First-principles data

At the PBEsol+D3 level, CaCdOSe (space group P63mc) shows a hole conductivity effective mass (directional harmonic mean) of 0.337 m_0.
According to DFT-LDA, Ca2Mg3CdSb4 (space group Cm) has a hole conductivity effective mass (directional harmonic mean) of 0.191 m_0 and a mixing enthalpy with respect to P-3m1 CaMg2Sb2 and P-3m1 CaCd2Sb2 of -5.346 meV/atom.